DFT results

| compound | case | method | result |
|---|---|---|---|
| the third transition state in the aqueous cleavage of the B-O bond of B(OH)2-OSi(OH)3 (a cluster model of borosilicate glass) by HF | 6 further explicit waters, etchant at 1 mol/L, associative path; at this point: B-O breaks | B3LYP-D4/C-PCM | B-O bond distance (bond to the leaving group) 1.941 Å; magnitude of the imaginary frequency ν‡ 205 1/cm |
| intermediate complex in the ligand exchange HfH(CH₃O)₃ + BH₃ → HfH₂(CH₃O)₂ + BH₂OCH₃ in the gas phase | total spin 0, having both the existing and the new bonds | ωB97X-D3(BJ) | distance between the B and O atoms that become bonded in the reaction 1.53 Å; Mayer bond index of the B-O bond that the reaction creates 0.62 |
| second intermediate in the aqueous cleavage of the B-O bond of B(OH)2-OSi(OH)3 (a cluster model of borosilicate glass) by water | 4 further explicit waters, in pure water, associative path; at this point: adduct | B3LYP-D4/C-PCM | B-O bond distance (bond to the leaving group) 1.520 Å |
| the first transition state in the aqueous cleavage of the B-O bond of B(OH)F-OSi(OH)3 (a cluster model of borosilicate glass) by F⁻ with NH4⁺ | 3 further explicit waters, etchant at 1 mol/L, its parts already together, associative path; at this point: B-F forms | B3LYP-D4/C-PCM | B-O bond distance (bond to the leaving group) 1.373 Å; magnitude of the imaginary frequency ν‡ 187 1/cm; d(B–F) of the forming bond 2.061 Å; angle between the incoming and leaving groups at the reaction center 98 ° |
| intermediate in the aqueous cleavage of the B-O bond of B(OH)2-OSi(OH)3 (a cluster model of borosilicate glass) by OH⁻ | 4 further explicit waters, etchant at 1 mol/L, associative path; at this point: adduct | B3LYP-D4/C-PCM | B-O bond distance (bond to the leaving group) 1.458 Å |
| transition state of the gas-phase ligand exchange Rh(acac)(cod) + BCl3 → Rh(cod)Cl + BCl2OC(CH3)(CHC(CH3)(O)) | singlet path, step 2 of 2; acac: acetylacetonate, cod: 1,5-cyclooctadiene | ωB97X-D3(BJ) | distance between the B and O atoms that become bonded in the reaction 1.37 Å; Mayer bond index of the B-O bond that the reaction creates 1.29 |
| second transition state in the aqueous cleavage of the B-O bond of B(OH)2-OSi(OH)3 (a cluster model of borosilicate glass) by F⁻ | 4 further explicit waters, etchant at 1 mol/L, associative path; at this point: B-O breaks | B3LYP-D4/C-PCM | B-O bond distance (bond to the leaving group) 2.231 Å; magnitude of the imaginary frequency ν‡ 140 1/cm |
| gas-phase conversion of BBr₃ to BBr₂OOH via protonolysis by H₂O₂ with release of HBr | - | ωB97X-D3(BJ) | d(B–O) of the new bond in the first product 1.35 Å; Mayer bond order between the newly bonded B and O atoms in the first product 1.43; q_B (Hirshfeld, product 1) 0.16 e; H-Br distance (new bond, second product) 1.42 Å; BO_Mayer(H–Br) of the new bond in product 2 0.99 |